First-principles data

Q: What does r2SCAN+SOC give for Pb_Nb in rhombohedral Nb₃ZrMg₄N₈ (space group R3̄m) (1 in 6)?
A: The density of states N(E) averaged over approximately EF ± 0.4 eV is 0.273 states/eV per atom.

Task: estimate the PBEsol result for Ge_Al in cubic AlMn (space group Pm3̄m) (1 in 16).
Answer: density of states N(E) averaged over approximately EF ± 0.4 eV 0.974 states/eV per atom, spin polarization around the Fermi energy -76.49 %, M_tot per cell 28.1 μ_B and largest on-site spin moment 1.778 μ_B

Task: estimate the LDA result for TiMnTe4 (space group P-3m1).
Answer: density of states N(E) averaged over approximately EF ± 0.4 eV 0.680 states/eV per atom, spin polarization around the Fermi energy -17.59 % and largest on-site spin moment 2.792 μ_B

Q: What does r2SCAN give for neutral V_Ag (5-fold site) in tetragonal Sn₄AlAg₃Sr₂ (space group P4̄m2) (30-atom cell)?
A: The density of states N(E) averaged over approximately EF ± 0.4 eV is 0.298 states/eV per atom.

Task: estimate the PBEsol result for C_N (site 2 of 2) in hexagonal ZnTi₄N₃ (space group P6₃/mmc) (16.7% C).
Answer: density of states N(E) averaged over approximately EF ± 0.4 eV 0.504 states/eV per atom

Task: estimate the vdW-DF-C09 result for neutral Ti_Al in tetragonal AlFe₂Ti₃ (space group P4/mmm) (24-atom cell).
Answer: density of states N(E) averaged over approximately EF ± 0.4 eV 0.799 states/eV per atom, spin polarization around the Fermi energy -0.98 %, M_tot per cell 0.714 μ_B and largest on-site spin moment 0.288 μ_B

Q: What does LDA give for neutral Pd_Zr in tetragonal Pd₃Zr (space group I4/mmm) (32-atom cell)?
A: The density of states N(E) averaged over approximately EF ± 0.4 eV is 0.526 states/eV per atom.

Q: What does r2SCAN give for neutral Ga_Y in trigonal Ga₃RhY₃Si₂ (space group P31m) (27-atom cell)?
A: The density of states N(E) averaged over approximately EF ± 0.4 eV is 0.302 states/eV per atom.